Computed values

adsorbed BH3 on Co(0001)
functional: rev-vdW-DF2
shortest B–Co bond length between adsorbate and surface: 2.04 Å
shortest H–Co bond length between adsorbate and surface: 1.77 Å
adsorbate B–H bond length: 1.28 Å